Calculated properties

1. Si2N2O in Cmc21, cleavage on the (010) plane, sinoite structure, axes c < b < a, cut between atomic planes 1.37 Å apart, with N outermost on both sides: PBEsol on rescaled r²SCAN geometries (remark: not checked against measurements) relaxed work of separation W_sep in the 1×1 surface cell (both surfaces combined) 4.35 J/m², ideal work of separation W_sep to create two unrelaxed surfaces 5.89 J/m², critical stress σ_c for rigid cleavage, estimated at the r²SCAN peak-stress opening 47.9 GPa
2. SiH2(NEt2)2 adsorbed on bare Pt(111), coverage 0.60 per nm², intact: r²SCAN+rVV10 (remark: this method missed its lab check; at best metastable, as a reacted form is lower in r2SCAN+rVV10) E_ad (negative values indicate attraction to the surface) -1.69 eV
3. tetragonal (P42/nmc) HfO2 with Sr on 3.12% of the cation sites and W on 3.12% of the cation sites, stress-free, one quasi-random Hf30SrWO64 cell: r²SCAN+rVV10 (remark: the tetragonal cell is distorted, and is tetragonal only on average) CN_eff(Sr) 7.8, mean bond length around Sr 2.431 angstrom, CN_eff(Hf) 6.6, mean bond length around Hf 2.133 angstrom, CN_eff(W) 4.9, mean bond length around W 1.875 angstrom
4. gas-phase oxidative addition Mo(EtCp)2 + H2 → MoH2(EtCp)2: PW6B95-D3(BJ)//ωB97X-D3(BJ) (remark: the same calculation in ωB97M-V missed its lab check on activation energies) 298 K activation enthalpy for the triplet channel measured from the separated-reactant asymptote 75.7 kJ/mol
5. a-SiO2 terminated by OH at an areal density of 4.1 nm⁻², band of the C-C stretch of CH bonded to two C and Hf (2 modes per cell) at the reacting site after the step O-H* + (O)2Hf(C5H5)(NMe2)* → (O)3Hf(C5H5)* + HNMe2 (earlier: HfCp(NMe2)3 binds at O-H and loses NMe2 as HNMe2, then the grafted group loses NMe2 as HNMe2 to another O-H), 1.5 nm² cell: r²SCAN+rVV10 (remark: such values missed their lab check in r2SCAN+rVV10; one small patch, and a learned potential made the glass; the product may have lower forms) intensity-weighted average harmonic wavenumber 1392 cm⁻¹, harmonic vibrational frequency upon H-to-D isotopic substitution 1364 cm⁻¹
6. amorphous In-Ga oxide (In:Ga = 2:1), In atom (with a share of the trapped electrons; neighbours O at 2.08, 2.11, 2.50 and 2.56 Å; nearest metal In at 2.97 Å; 1.64 Å from the defect) at an O vacancy (charge 0; the missing O was bonded to 4 In; nearest metals In at 1.6 Å, In at 2.2 Å, In at 2.2 Å, In at 2.6 Å and In at 3.6 Å): r²SCAN (remark: not checked against measurements; a learned potential made the glass; with the core hole its sign may differ) initial-state chemical shift of the In 1s binding energy from its mean in the defect-free film 0.50 eV, initial-state In 1s core-level binding energy shift relative to the same atom in the defect-free structure 0.46 eV
7. Zr-substituted α-Ga2O3 (R-3c) ([Zr] = 1.3×10²¹ cm⁻³, 3.12% of Ga sites), periodic array of neutral dopants, at the undoped r2SCAN lattice, no spin-orbit coupling: HSE06 on r²SCAN geometries (remark: not checked against measurements) ΔE_VBM (doped minus undoped, host cores aligned) -0.068 eV, remaining spectral weight at the top of the valence band 96 %, VBM weight on Zr 0.1 %, doping-induced conduction band edge shift (aligned at the host cores) -0.060 eV, spectral weight P_Km(k) of the conduction band edge state 97 %, atom-projected weight of Zr at the conduction band edge E_C 0.4 %
8. interstitial O near the interface of amorphous ZrO2 on amorphous Al2O3, 1.5 Å into the amorphous Al2O3 from interface 1, bonded to 1 Al + 3 Zr at charge +2, bonded to 3 Al + 1 Zr at charge -2, Fermi level at the VBM of amorphous ZrO2, against O2 molecules: HISS (remark: one site in one model; includes a wider rearrangement of the stack; not converged with the cell's size; not checked against measurements) formation energy of the defect with charge q = -2 4.63 eV
9. reaction Cu(dmap)2(g) + [Al(N(CH3)2)3]2(g) + 3 H2(g) → CuAl2(s) + Hdmap(g) + CH3N(CH3)CH2C(CH3)O(g) + 6 HN(CH3)2(g), Hdmap: 1-dimethylamino-2-propanol, dmap: 1-dimethylamino-2-propoxide: ωB97M(2) with measured sublimation enthalpies and rev-vdW-DF2's formation energy of the solid (remark: the same calculation in ωB97M-V missed its lab check) ΔH_r at 298 K 3.12 eV
10. wurtzite AlN in P63mc, Mo on Al's site, charge +1, spin 1, about C3v symmetry, nucleus: Al with 4 N at 1.87 to 1.91 Å, 3.18 Å from the atom with the most spin, mean of 6 alike: PBEsol on HSE06 geometries (remark: the isotropic part lacks core polarization) ²⁷Al isotropic hyperfine coupling constant 11.4 MHz, b(²⁷Al) = (A_∥ − A_iso)/2 1.05 MHz
11. AuAl2 in Fm-3m, #225, Pd_{Au} center: r²SCAN Pd Bader charge -3.83 e, μ(Pd) 0 μB, relaxation volume -2.5 Å3, minimum Pd-Al distance 2.55 angstrom
12. ZrO2:(Ba,W) in the polar Pca2₁ phase, on 3.12% and 3.12% of cation sites respectively, stress-free, one quasi-random Zr30BaWO64 cell, single domain, axis 1 the long one and 3 along the polarization as counted from fluorite: HSE06 (remark: not checked against measurements) e33 piezoelectric coefficient -1.93 C/m², e31 piezoelectric coefficient -3.29 C/m², e32 piezoelectric coefficient -1.80 C/m², e15 piezoelectric coefficient -0.50 C/m², e24 piezoelectric coefficient 0.63 C/m²
13. the aqueous equilibrium [Pd(C2HO4)(H2O)3]⁺ ⇌ [Pd(C2O4)(H2O)2] + H2O + H⁺, ligand, in any protonation state: oxalate: LC-ωPBE-D3(BJ)/SMD//B3LYP-D4 with no outer waters and a literature proton hydration energy (remark: the same calculation in ωB97M-V/SMD missed its lab check; the method's mean absolute error on like measurements is 4.1 log units) negative base-10 logarithm of the acid dissociation constant at 25 °C -7.0
14. insertion Sn(CH3)4(g) + SiCl2(g) → Sn(SiCl2CH3)(CH3)3(g): transition-state theory with Eckart tunneling on CCSD(T)//ωB97X-D3(BJ) (remark: the same calculation in ωB97M-V missed its lab check on rates; may be far slower at low pressure; its basis overbinds saddles with such heavy atoms, so the barrier is probably too low) log10 k at 100 °C (high-pressure limit, k in cm³ molecule⁻¹ s⁻¹) -22.3, log10 k at 200 °C (high-pressure limit, k in cm³ molecule⁻¹ s⁻¹) -20.7, log10 k at 300 °C (high-pressure limit, k in cm³ molecule⁻¹ s⁻¹) -19.6, log10 k at 400 °C (high-pressure limit, k in cm³ molecule⁻¹ s⁻¹) -18.8
15. zinc blende SiGe in F-43m, #216, (Ga_{Si}–Ga_{Si}) defect complex, an ordered alloy, charge -1, spin 1/2, about C2v symmetry, nucleus: Si with 4 Ge at 2.37 to 2.41 Å, 2.37 Å from the atom with the most spin, mean of 2 alike: r²SCAN on HSE06 geometries (remark: the cell is far too small for this state; the isotropic part lacks core polarization) isotropic hyperfine interaction with the ²⁹Si nucleus 2.93 MHz, ²⁹Si anisotropic hyperfine parameter b (with A∥ = a + 2b) -0.96 MHz
16. monoclinic HfO2(001) hydroxylated to 7.6 bridged OH groups/nm², Cl atom (in Cl5Si2; bonded to Si; Cl-Si 2.23 Å) of the adsorbed product of the step O-H* + Si2Cl6 → O-Si(SiCl3)Cl2* + HCl (SiCl3 = trichlorosilyl), coverage 0.95 per nm²: r²SCAN+rVV10 (remark: the product may have lower forms) height above the topmost non-hydrogen atom of the adsorbate-free surface 2.0 angstrom